Calculated properties

Zr2CN (P-3m1) by DFT (PBE) => lattice constant a 3.297 Å, lattice constant c 16.10 Å
β-NaS (P63/mmc), (11-20) surface, 6.8 Å film by HSE06@PBE => electron affinity 2.51 eV